Calculations on Ba4Bi2Te (I-42d) with r²SCAN+rVV10 yield a magnetic moment per atom of 0.00 μB/atom. With DFT (r2SCAN), we obtain for tetragonal TbScNi2Sb2 (P-4m2) (remark: 4f moments left out) a magnetic moment per atom of 0.00 μB/atom. With DFT (r2SCAN), we obtain for hexagonal AuBe71 (P-62m) a magnetic moment per atom of 0.00 μB/atom. Calculations on monoclinic CuFe2S6 (P2_1/c) with r²SCAN+rVV10 yield a magnetic moment per atom of 0.00 μB/atom. Calculations on tetragonal BaMgPt (P4/nmm) with DFT (r2SCAN) yield a magnetic moment per atom of 0.00 μB/atom. With r²SCAN+rVV10, we obtain for tetragonal SrOsO5 (P4/nmm) a magnetic moment per atom of 0.00 μB/atom. With DFT (r2SCAN), we obtain for Zr2N2Te (P-3m1) a magnetic moment per atom of 0.00 μB/atom. Calculations on monoclinic ZrTeSe (P2_1/m) with optB86b-vdW yield a magnetic moment per atom of 0.00 μB/atom. With DFT (r2SCAN), we obtain for cubic Hf6Co7Ga16 (Fm-3m) a magnetic moment per atom of 0.14 μB/atom. Calculations on NaBiW2O8 (I-4) with r²SCAN+rVV10 yield a magnetic moment per atom of 0.00 μB/atom. With DFT (PBE), we obtain for fluorite-type LuH2 a magnetic moment per atom of 0.00 μB/atom. Calculations on monoclinic ZrNbCo2As2 (P2_1/m) with DFT (r2SCAN) yield a magnetic moment per atom of 0.17 μB/atom. Calculations on cubic IrAsSe (P2_13) with r²SCAN+rVV10 yield a magnetic moment per atom of 0.00 μB/atom. Calculations on rhombohedral Cs2ICl (R-3m) with r²SCAN+rVV10 yield a magnetic moment per atom of 0.00 μB/atom. Calculations on cubic FeAl2 (Fm-3m) with DFT (r2SCAN) yield a magnetic moment per atom of 0.00 μB/atom. Calculations on tetragonal Mo2AlB2 (P4/mbm) with DFT (PBEsol) yield a magnetic moment per atom of 0.00 μB/atom.